First-principles data

| formula | symmetry | theory | result |
|---|---|---|---|
| Cu3Ta | Pm-3m | rVV10 | lowest optical phonon frequency at Γ (imaginary shown as negative) 106.8 cm⁻¹ |
| GaSbO4 | F-43m | PET-OMAD-S (machine-learned potential) | polycrystalline P-wave velocity 6.272 km s⁻¹; S-wave velocity of the polycrystalline material 2.485 km s⁻¹; Debye temperature Θ_D from the average sound velocity 286.6 K |